Computed values

Task: estimate the r2SCAN result for the (100) surface of BaPtGe3 (I4mm) (9.1 Å film) (remark: doubtful).
Answer: electronic density of states near the Fermi level (within about 0.2 eV) 0.378 states/eV per atom

Task: estimate the r2SCAN result for the (100) Ca2Pd2Ga surface (C2/c, monoclinic) (4.8 Å film).
Answer: surface formation energy 0.93 J/m^2